Formula, Space group, System, Functional, "Band gap of the bands used, in HSE06 with spin-orbit coupling [eV]"
RbTlIn2Se4, I422, "temperature: 600, bands: hse06, carriers: electrons, doping: 19", r2SCAN's bands fitted to HSE06's (with spin-orbit coupling), 2.68